DFT results

HSE03 gives AuAg4Al in Cmmm a calculated Eg of 0.0 eV.